DFT results

tetragonal AgGaS₂(101) with a cubic Cu(111) overlayer by r2SCAN+rVV10 with HSE06 band edges (remark: this method failed a lab check: a barrier's change between two metals on one substrate) => n-type Schottky barrier height 0.729 eV, p-type Schottky barrier height 1.54 eV
PdGe/In₂AsP(110) Schottky contact by r2SCAN with HSE06 band edges (remark: this method failed a lab check: a barrier's change between two contacts on one III–V crystal; this method failed a lab check: a barrier's change between two nitrides or other such compounds on Si or Ge) => n-type Schottky barrier height -0.0453 eV, p-type Schottky barrier height 0.796 eV
hexagonal Si₃N₄(101̄0) with a tetragonal In(101) overlayer by r2SCAN+rVV10 with HSE06 band edges (remark: this method failed a lab check: a barrier's change between two metals on one substrate) => n-type Schottky barrier height 3.54 eV, p-type Schottky barrier height 2.25 eV
rhombohedral ZnSnF₆(112̄0) with a tetragonal PdHg(101) overlayer by r2SCAN+rVV10 with HSE06 band edges (remark: this method failed a lab check: a barrier's change between two metals on one substrate) => n-type Schottky barrier height 0.172 eV, p-type Schottky barrier height 6.15 eV